formula, symmetry, functional, result
Ba4YFe3O12, No. 2, r2SCAN+U shifted to the HSE06 gap, static refractive index n(0) 2.33; clamped-ion dielectric permittivity ε(∞) 5.43; n at 589 nm 2.61; birefringence Δn at long wavelengths 0.260; Δn at 589 nm 0.469; photon energy at which the direct absorption coefficient reaches 1 μm⁻¹ 1.80 eV
NaAgPuI6, No. 149, r2SCAN+U, maximum spin moment within an atomic sphere 4.41 μ_B
Fr3(SO4)2, No. 12, r2SCAN shifted to the HSE06 gap, static refractive index n(0) 2.61; clamped-ion dielectric permittivity ε(∞) 6.83; n at 589 nm 1.60; birefringence Δn at long wavelengths 2.135; Δn at 589 nm 0.285; photon energy at which the direct absorption coefficient reaches 1 μm⁻¹ 0.57 eV
NiPdGaF6, No. 15, r2SCAN+U shifted to the HSE06 gap, photon energy at which the direct absorption coefficient reaches 1 μm⁻¹ 3.00 eV; calculated onset–gap separation (E_onset − E_gap) 0.03 eV; photon energy at which the direct absorption coefficient reaches 10 μm⁻¹ 5.14 eV; α at 589 nm (direct transitions only) 0.00 per μm; ideal solar cell efficiency for a 0.5 μm thick absorber with direct absorption only 2.6 %
Mg8Cu2In, No. 12, DFT (r2SCAN), V/N 20.8 A^3/atom
CsRbNaCl3, P21/m, r2SCAN+rVV10, formation energy -2.22 eV/atom
MgMn2GaO6, No. 1, r2SCAN+U, minimum manganese–oxygen bond distance d_min 1.86 Å; minimum gallium–oxygen bond distance d_min 1.89 Å; minimum magnesium–oxygen bond distance d_min 1.99 Å
Sc3Np(BO3)4, No. 146, r2SCAN+U, μ_0M 0.21 T